Calculated properties

HSE06 hybrid DFT gives Hf substituting for Al neighboring C substituting for O in α-alumina (charge 0, spin 1/2, about C1 symmetry, nucleus: O with 3 Al at 1.84 to 1.99 Å and 1 Hf at 2.06 Å, 4.05 Å from the atom with the most spin) a principal ¹⁷O hyperfine value (smallest in size) of -11.3 MHz, a principal ¹⁷O hyperfine value (middle in size) of -11.5 MHz, a principal ¹⁷O hyperfine value (largest in size) of -24.4 MHz and a core-polarization part of the isotropic ¹⁷O hyperfine coupling of 3.31 MHz.